{"formula": "CsNaSe", "sg": "P4/nmm, tetragonal", "case": "neutral missing Na atom (VNa), 24 atoms per supercell", "xc": "r2SCAN", "total spin magnetic moment of the cell [μB]": 1, "highest spin moment of any atom [μB]": 0.165}
{"formula": "ZnAl₂O₄ spinel", "case": "Ir substitutional on Zn (IrZn), 1 out of 8", "xc": "PBEsol", "total spin magnetic moment of the cell [μB]": 3, "highest spin moment of any atom [μB]": 1.645}
{"formula": "ScInO₃", "sg": "R3, rhombohedral", "case": "Cd substitutional on In (CdIn) (site 1 of 2), 1 out of 8", "xc": "SCAN+rVV10", "total spin magnetic moment of the cell [μB]": 1, "highest spin moment of any atom [μB]": 0.121}
{"formula": "Ti4AlN3", "sg": "P63/mmc", "case": "B substituting for N (site 2 of 2), 4.17% B", "xc": "r2SCAN", "remark": "doubtful: the moment doesn't fit the electron count, so bands are partly filled on this k-mesh", "total spin magnetic moment of the cell [μB]": 0.975, "highest spin moment of any atom [μB]": 0.058}
{"formula": "pyrochlore Sc₂Mn₂O₇", "case": "Ti substitutional on Sc (TiSc), 1 out of 8", "xc": "TM", "remark": "doubtful: the moment doesn't fit the electron count, so bands are partly filled on this k-mesh", "total spin magnetic moment of the cell [μB]": 23.22, "highest spin moment of any atom [μB]": 2.734}
{"formula": "K2Li2RhO4", "sg": "C2/m", "case": "Na substituting for Li, 25% Na", "xc": "SCAN", "total spin magnetic moment of the cell [μB]": 2, "highest spin moment of any atom [μB]": 0.619}
{"formula": "BaNb₂O₆", "sg": "Pbam, orthorhombic", "case": "Ir substitutional on Nb (IrNb), 1 out of 8", "xc": "r2SCAN", "total spin magnetic moment of the cell [μB]": 2, "highest spin moment of any atom [μB]": 0.907}
{"formula": "K₂AgSb", "sg": "Cmcm, orthorhombic", "case": "Se substitutional on Sb (SeSb), with 12.5% selenium", "xc": "r2SCAN50", "remark": "doubtful", "total spin magnetic moment of the cell [μB]": 1}
{"formula": "SrMoF₆", "sg": "R3̄, rhombohedral", "case": "O substitutional on F (OF), with 4.17% oxygen", "xc": "HISS", "total spin magnetic moment of the cell [μB]": 7, "highest spin moment of any atom [μB]": 1.303}
{"formula": "Sr₄P₂ClBr", "sg": "P2/m, monoclinic", "case": "Ag substitutional on Sr (AgSr) (next to 1 Br, 2 Cl and 3 P), 1 out of 16", "xc": "PBEsol", "total spin magnetic moment of the cell [μB]": 0.988, "highest spin moment of any atom [μB]": 0.141}
{"formula": "Cd₅HgS₆", "sg": "P2, monoclinic", "case": "Bi substitutional on S (BiS) (next to 4 Cd), 1 out of 12", "xc": "r2SCAN", "remark": "doubtful", "total spin magnetic moment of the cell [μB]": 0.333, "highest spin moment of any atom [μB]": 0.108}
{"formula": "chalcopyrite AgAlS₂", "case": "Ru substitutional on Al (RuAl), 1 out of 10", "xc": "r2SCAN", "total spin magnetic moment of the cell [μB]": 1, "highest spin moment of any atom [μB]": 0.616}
{"formula": "K₅AuO₂Te", "sg": "P4/mmm, tetragonal", "case": "Pt substitutional on Au (PtAu), 1 out of 4", "xc": "PBEsol", "total spin magnetic moment of the cell [μB]": 1, "highest spin moment of any atom [μB]": 0.421}
{"formula": "quadruple perovskite YMn₃Al₄O₁₂", "case": "Ni substitutional on Mn (NiMn), 1 out of 6", "xc": "PBEsol", "remark": "not the ground state; doubtful: the moment doesn't fit the electron count, so bands are partly filled on this k-mesh", "total spin magnetic moment of the cell [μB]": 20.46, "highest spin moment of any atom [μB]": 3.624}
{"formula": "Ba₃SrNb₂O₉", "sg": "P3̄m1, trigonal", "case": "Cl substitutional on O (ClO) (6-fold site), 1 out of 18", "xc": "HSE06", "remark": "doubtful", "total spin magnetic moment of the cell [μB]": 0.500, "highest spin moment of any atom [μB]": 0.213}
{"formula": "CoC₄N₂H₈O₄", "sg": "C2/m, monoclinic", "case": "neutral missing C atom (VC) (3-fold site), 38 atoms per supercell", "xc": "SCAN+rVV10", "total spin magnetic moment of the cell [μB]": 6, "highest spin moment of any atom [μB]": 2.659}
{"formula": "Mn₂CoAl", "sg": "F4̄3m, cubic", "case": "Li substitutional on Co (LiCo), 1 out of 8", "xc": "PBEsol", "remark": "doubtful", "total spin magnetic moment of the cell [μB]": 14, "highest spin moment of any atom [μB]": 2.410}
{"formula": "CaY2Se4", "sg": "Imma", "case": "Bi substituting for Se (4-fold site), 1 in 32", "xc": "PBEsol", "total spin magnetic moment of the cell [μB]": 1, "highest spin moment of any atom [μB]": 0.367}
{"formula": "TaCl₄", "sg": "C2/m, monoclinic", "case": "neutral Ta self-interstitial (Taᵢ), 40 atoms per supercell", "xc": "r2SCAN+D3(BJ)", "total spin magnetic moment of the cell [μB]": 1, "highest spin moment of any atom [μB]": 0.188}
{"formula": "HgO", "sg": "P3₂21, trigonal", "case": "Ir substitutional on Hg (IrHg), with 8.33% iridium", "xc": "r2SCAN", "total spin magnetic moment of the cell [μB]": 1.042, "highest spin moment of any atom [μB]": 0.604}
{"formula": "Ca₂SnO₄", "sg": "Pbam, orthorhombic", "case": "Y substitutional on Sn (YSn), 1 out of 4", "xc": "r2SCAN+D3(BJ)", "total spin magnetic moment of the cell [μB]": 0.999, "highest spin moment of any atom [μB]": 0.324}
{"formula": "WAlO₄", "sg": "C2/m, monoclinic", "case": "Ag substitutional on W (AgW), 1 out of 8", "xc": "r2SCAN", "total spin magnetic moment of the cell [μB]": 1, "highest spin moment of any atom [μB]": 0.474}
{"formula": "CsPO₃", "sg": "Pnma, orthorhombic", "case": "neutral missing Cs atom (VCs), 40 atoms per supercell", "xc": "PBEsol", "remark": "doubtful: the cell isn't fully relaxed", "total spin magnetic moment of the cell [μB]": 0.355, "highest spin moment of any atom [μB]": 0.073}
{"formula": "CrRh₆Sn", "sg": "P4/mmm, tetragonal", "case": "neutral interstitial C (Cᵢ), 32 atoms per supercell", "xc": "r2SCAN", "remark": "doubtful", "total spin magnetic moment of the cell [μB]": 5.414}